{"formula": "ZrS3(001) (P21/m)/ZrS2(0001) (P-3m1) heterojunction", "xc": "r2SCAN+rVV10 with HSE06 band edges", "ΔEv (ZrS3 relative to ZrS2) [eV]": 0.0586, "ΔEc (ZrS3 relative to ZrS2) [eV]": 0.354}
{"formula": "Bi2Se3(0001) (R-3m) covered by Ta2AlC(0001) (P63/mmc)", "xc": "r2SCAN+rVV10 with HSE06 band edges", "remark": "this method failed a lab check: a barrier's change between two metals on one substrate", "p-type Schottky barrier [eV]": 0.943}